We ran DFT (r2SCAN) on NaBa₂Sr₂SiS₄ (P4̄, no. 81) and found that its net magnetization is 0.00 Bohr magnetons per atom.

When Ge₂S₃F (R3, no. 146) is calculated with r2SCAN+rVV10, the net magnetization is 0.00 Bohr magnetons per atom.

We ran DFT (r2SCAN) on Ba₁₂TiO₈(O₂)₆ (I4/mmm, no. 139) and found that its net magnetization is 0.00 Bohr magnetons per atom.

We ran DFT (r2SCAN) on Co8Mn7CrS16 (P2) and found that its net magnetization is 0.47 Bohr magnetons per atom.

When Zr₃NiP₂ (Pnma, no. 62) is calculated with DFT (r2SCAN), the net magnetization is 0.00 Bohr magnetons per atom.

When In(SeO4)(OH) (P212121) is calculated with HSE06+D3, the net magnetization is 0.00 Bohr magnetons per atom.

When BaNb2O6 (C2/m) is calculated with r2SCANh, the net magnetization is 0.00 Bohr magnetons per atom.

When zinc-blende HgSe is calculated with r2SCAN+rVV10, the net magnetization is 0.00 Bohr magnetons per atom.

We ran DFT (r2SCAN) on Fe5Pt4 (C2/m) and found that its net magnetization is 1.84 Bohr magnetons per atom.

When BeSiO₃ (Cc, no. 9) is calculated with DFT (r2SCAN), the net magnetization is 0.00 Bohr magnetons per atom.

When Li13W15N28 (C2/m) is calculated with DFT (r2SCAN), the net magnetization is 0.00 Bohr magnetons per atom.

When SrV₂F₁₂ (C2/c, no. 15) is calculated with r2SCAN+U+rVV10, the net magnetization is 0.00 Bohr magnetons per atom.